DFT results

## Sc2InF7 in Cmmm
DD-r2SCANH results
theoretical E<sub>g</sub>: 6.52 eV

## Bi2S2Se in C2/m
HSE06+D3(BJ) results
theoretical E<sub>g</sub>: 1.20 eV

## Sc<sub>3</sub>RhGa<sub>2</sub> in P4/mmm, tetragonal
mBEEF results
remark: doubtful: the cell isn't fully relaxed
theoretical E<sub>g</sub>: 0.00 eV

## SrMgTiPt<sub>2</sub> in I-4m2, tetragonal
vdW-DF2 results
theoretical E<sub>g</sub>: 0.00 eV